Computed values

When Ag₇AuGe₂Sb in Cm is calculated with hybrid DFT (HSE06), the calculated band gap is 0.00 eV. We ran DFT (LDA) on a neutral chlorine antisite on the bromine site (Cl_Br) in Rb₂MnCl₅Br in I4mm (36 atoms per supercell) and found that its total spin moment m_s of the cell is 12 μ_B and its largest single-site spin moment (m_max) is 2.807 μ_B. We ran DFT (PBEsol) on ScCuSe₂ in P2/m and found that its heat of formation is -1.12 eV/atom. When a neutral missing antimony atom (v_Sb) in GaAlNSb in Cc (40 atoms per supercell) is calculated with DFT (r2SCAN), the total spin moment m_s of the cell is 1 μ_B and the largest single-site spin moment (m_max) is 0.093 μ_B. We ran SCAN+rVV10 on lutetium incorporated on the calcium sublattice (Lu_Ca) in triclinic CaGe₂O₅ (sublattice concentration 1/4) and found that its calculated widest band gap in the vicinity of the Fermi level is 2.980 eV and its calculated energy gap between occupied and unoccupied states is 0.000 eV. When BaYNO(100) in Pca2₁ (10.7-Å-thick slab) is calculated with HISS, the IP is 3.34 eV. When SrAg₂Zn₂(100) in P4/nmm (4.5-Å-thick slab) is calculated with BEEF-vdW (remark: doubtful), the WF is 3.61 eV. When a neutral titanium antisite on the barium site (Ti_Ba) in orthorhombic perovskite barium metatitanate (30 atoms per supercell) is calculated with DFT (r2SCAN), the total spin moment m_s of the cell is 1.998 μ_B and the largest single-site spin moment (m_max) is 1.235 μ_B. We ran optB88-vdW on a neutral missing strontium atom (v_Sr) (site 2 of 4) in Sr₁₀Bi₄O₃ in I4/mmm (34 atoms per supercell, pure elements as reference) (remark: doubtful: it includes the strain energy of another functional's geometry) and found that its E_f is -0.43 eV. We ran DFT (r2SCAN) on Hf₅NbRh₄ in P4/mmm and found that its lattice parameter a is 3.306 Å, its length of lattice vector c is 16.19 Å, its ρ is 13.12 g/cc, its avg. NN distance r_NN is 2.823 Å and its shortest interatomic distance d_min is 2.778 Å. When Ta₃W₃Mo₂ in Amm2 is calculated with BEEF-vdW, the DOS near E_F (about ±0.4 eV) is 0.594 states/eV per atom. We ran hybrid DFT (HSE06) on a neutral Sb vacancy (site 3 of 3) in Pt2SnSb3 in Pm (24-atom cell) and found that its DOS near E_F (about ±0.4 eV) is 0.314 states/eV per atom. We ran PET-OMat-S (machine-learned potential) on the (100) face of AgGaS₂ (silver gallium disulfide) in Pmn2₁ (7.8-Å-thick slab) and found that its surface energy γ is 0.14 J m-2. When Ca4Bi3SbSe8F4 in I4mm is calculated with HSE06+D3(BJ), the calculated band gap is 0.53 eV. We ran mBJ on Pb₆SnS₇ in R3̄ and found that its calculated widest band gap in the vicinity of the Fermi level is 0.937 eV and its calculated energy gap between occupied and unoccupied states is 0.937 eV. When Cu substituting for Ir in Mg5IrPd4 in P4/mmm (1 in 4) is calculated with hybrid DFT (HSE06), the DOS near E_F (about ±0.4 eV) is 0.230 states/eV per atom. We ran DFT (PBEsol) on Tl2TeCl4I2 in I4/m and found that its heat of formation is -0.75 eV/atom. We ran DFT (r2SCAN) on Sr2Ag4BiSb3 in C222 and found that its lattice parameter a is 6.636 Å, its lattice parameter b is 6.677 Å and its length of lattice vector c is 12.07 Å. When Co₂Ni₃Pd₃ in P2/m is calculated with PBEsol+SOC, the DOS near E_F (about ±0.4 eV) is 1.280 states/eV per atom, the largest single-site spin moment (m_max) is 1.840 μ_B and the largest single-atom μ_orb (magnitude) is 0.075 μ_B. When ilmenite-type zinc tin trioxide(112̄0) in R3̄ (5.3-Å-thick slab) is calculated with DFT (r2SCAN), the IP is 7.10 eV. When Ba4Zn in I4/m is calculated with r2SCAN+SOC, the DOS near E_F (about ±0.4 eV) is 1.153 states/eV per atom. We ran hybrid DFT (HSE06) on tetragonal double perovskite Cs₂AgAuCl₆(100) (10.8-Å-thick slab) and found that its surface energy γ is 0.09 J m-2. When Ag₂HgSiS₄ in Pmn2₁ is calculated with DFT (PBEsol), the heat of formation is -0.37 eV/atom. We ran DFT (r2SCAN) on antimony incorporated on the germanium sublattice (Sb_Ge) (site 2 of 3) in SnGe₃Si₁₀ in R3m (sublattice concentration 1/9) and found that its energy of substitution is 1.18 eV.